Computed values

According to HSE06 on r2SCAN geometries, an O atom (bonded to 1 In, 1 Ga and 2 Zn at 1.87 to 2.19 Å) in amorphous In-Ga-Zn oxide (In:Ga:Zn = 2:3:1) (defect-free, quenched sample 3) (remark: such values missed their lab check; a learned potential made the glass) has a quadrupole coupling C_Q of ¹⁷O of 2.59 MHz.